- the aqueous reaction HCl + Zn(OH)(OSn(OH)3)(H2O)2 → SnCl(OH)3 + Zn(OH)2(H2O)2, undissociated molecules at 1 mol/L in pure water, no explicit solvent: r²SCAN-D4/SMD//B3LYP-D4 (remark: checked against only a few measurements) reaction free energy at 25 °C -51.2 kJ/mol
- a vacancy of Al paired with O in place of N at the 180° domain wall on (11-20) in wurtzite AlN, the armchair inversion boundary, charge -2, defect at (0.333, 0.667, 0) and (-0.333, 0.333, 0) of the non-polar parent's cell, one defect per 107 Å² of wall, wall moving held flat: PBEsol on r²SCAN+rVV10 geometries (remark: not checked against measurements) domain-wall motion barrier without the defect, for the same wall area 1.873 eV
- zinc-blende GaP [F-43m], Sn on P's site: r2SCAN nearest-neighbour distance d_NN of Sn (neighbour: Ga), charge 0 2.50 Å, distance of the Sn atom from the lattice site, charge 0 0.03 Å
- monoclinic zirconium oxide, H(i), charge -1, C1 symmetry, local vibrational mode: the 2nd highest of 3: r2SCAN harmonic frequency 1346 cm-1, harmonic LVM frequency ω after D-for-H substitution at the defect 967 cm-1